First-principles data

With DFT-LDA, we obtain for a freestanding sheet of VHfS₂Se₂ (+1.5% equibiaxial in-plane strain) a workfunction of 5.87 eV.

With PW91, we obtain for a freestanding sheet of MoVS₄ (uniaxial strain of +1.6% in the sheet plane, transverse to the shortest primitive vector, no Poisson relaxation) a workfunction of 5.95 eV.

With DFT (PBEsol), we obtain for a freestanding sheet of TaMoS₄ (keeping the TaMoSe₄ lattice) a workfunction of 6.11 eV.

Calculations on a freestanding sheet of ZrVS₄ with DFT (PBEsol) yield a workfunction of 5.78 eV.

Calculations on a freestanding sheet of SnCuO₂ with r2SCAN meta-GGA (remark: doubtful) yield a workfunction of 5.38 eV.

Calculations on a sheet of TiSnS2Se2 with HSE06 hybrid DFT (remark: doubtful: this k-mesh is coarse for a metal) yield a workfunction of 6.00 eV.

Calculations on a freestanding sheet of Ge with DFT (PBEsol) yield a workfunction of 4.78 eV.

Calculations on a freestanding sheet of GaSb (keeping the AlSb lattice) with r2SCAN meta-GGA yield a workfunction of 4.43 eV.

With DFT-LDA, we obtain for a freestanding sheet of LuLaTe₆ (+2.4% equibiaxial in-plane strain) a workfunction of 5.33 eV.

With DFT (PBE), we obtain for a sheet of ZrSeTe (-2% biaxial strain in its plane) (remark: doubtful) a workfunction of 4.95 eV.

With r2SCAN meta-GGA, we obtain for a freestanding sheet of FeS a workfunction of 4.94 eV.

Calculations on a freestanding sheet of GeBiSbS₄ with DFT (PBEsol) (remark: doubtful) yield a workfunction of 5.94 eV.

Calculations on a freestanding sheet of TaWSe₄ (uniaxial Δa/a_0 = +4.8% at fixed transverse dimensions, with a the shortest lattice vector) with DFT (PBE) yield a workfunction of 5.36 eV.

Calculations on a freestanding sheet of ReSSe (keeping the WSSe lattice) with DFT (PBEsol) (remark: doubtful) yield a workfunction of 4.31 eV.

With DFT (PBE), we obtain for a freestanding sheet of CuSe a workfunction of 5.68 eV.

Calculations on a freestanding sheet of C (uniaxial strain of +3% parallel to the shortest primitive vector) with DFT (PBE) (remark: doubtful) yield a workfunction of 4.34 eV.

With optB88-vdW, we obtain for a freestanding sheet of MoReSe₄ (uniaxial strain of +2.25% parallel to the shortest primitive vector) a workfunction of 4.51 eV.

Calculations on a freestanding sheet of VNI (keeping the TaNI lattice) with DFT (PBEsol) yield a workfunction of 6.05 eV.

With DFT (PBEsol), we obtain for a freestanding sheet of TaWMoS₆ (+1.2% equibiaxial in-plane strain) a workfunction of 5.80 eV.

Calculations on a freestanding sheet of Ta₄TiS₁₀ with DFT (PBE) yield a workfunction of 5.93 eV.

With DFT (PBEsol), we obtain for a freestanding sheet of VSnSe₄ a workfunction of 5.41 eV.

Calculations on a freestanding sheet of GaSbSTe₂ with DFT (PBE) (remark: doubtful) yield a workfunction of 4.41 eV.

Calculations on a sheet of VCl3 (+3% biaxial strain in its plane) with DFT (PBEsol) yield a workfunction of 5.73 eV.

Calculations on a freestanding sheet of RhO₂ (-1% equibiaxial in-plane strain) with DFT (PBE) yield a workfunction of 6.95 eV.